First-principles data

Sb2SSeI2 (Pm), neutral selenium antisite on the iodine site (3-fold site), simulation box of 24 atoms by HSE06+D3(BJ) → calculated width of the largest electronic gap close to E_F 1.342 eV, calculated ε(lowest unoccupied) − ε(highest occupied) 0.000 eV
V3Ga2 (P4/mbm), (100) surface, 6.5 Å film by HISS (remark: doubtful: it includes the strain energy of another functional's geometry) → specific surface energy 2.8 J m⁻²
InSbSTe2 (Pm) by MS-PBEl (remark: doubtful: it includes the strain energy of another functional's geometry) → ΔH_f -0.2 eV/atom
TiNiGe2 (P4/nmm), (100) surface, 3.7 Å film by MACE-MPA-0 (machine-learned potential) → specific surface energy 1.1 J m⁻²
MgTiFe4 (F-43m) by PBEsol (remark: doubtful) → electronic DOS in a window of about ±0.4 eV centered on the Fermi energy 0.807 states/eV per atom, electron spin polarization in an energy window around E_F 6.94 %, largest single-site spin moment (m_max) 1.550 μ_B
Ga8Te5S3 (Pm) by PET-OMAD-S+D3(BJ) (machine-learned potential) → highest Γ-point phonon frequency of the simulation cell 322.3 cm-1
HfSnGe2O8 (C2/m), N substituting for O (next to 1 Ge, 1 Hf and 1 Sn), 1 in 24 by PBEsol → total spin moment per cell 1 μ_B, largest single-site spin moment (m_max) 0.591 μ_B
YSeF (yttrium fluoroselenide) (P6_3/mmc), (10-10) surface plane, 3.5 Å thick film by vdW-DF-cx → electron affinity χ 3.4 eV
Ag12Al5Ga (P-62m) by WC → calculated energy gap 0.0 eV
YRh2PdGa4 (R-3m), neutral gallium antisite on the palladium site, 32-atom cell, chemical potentials of the pure elements by r2SCAN → formation energy 2.1 eV
Na2ScCrSe4 (P2/m), neutral sodium vacancy (site 2 of 2), 32-atom cell, chemical potentials of the pure elements by MACE-MPA-0 (machine-learned potential) → formation energy 2.1 eV
HfIrCoAl (F-43m) by vdW-DF-cx → net magnetic moment μ 0.2 μB per atom
AlBiTaNbO8 (P2) by TASK → calculated energy gap 3.3 eV
Ge3STe2 (P1), arsenic dopant on a sulfur site (site 2 of 2), 1/8 substitution by HSE06 → calculated width of the largest electronic gap close to E_F 0.543 eV, calculated ε(lowest unoccupied) − ε(highest occupied) 0.000 eV
SrAl2P2 (P63/mmc), Ga substituting for Al, 1 in 12 by r2SCAN50 (remark: doubtful) → calculated width of the largest electronic gap close to E_F 2.578 eV
MgMnSn4 (Fmmm) by HSE06 → electronic DOS in a window of about ±0.4 eV centered on the Fermi energy 0.381 states/eV per atom, largest single-site spin moment (m_max) 3.813 μ_B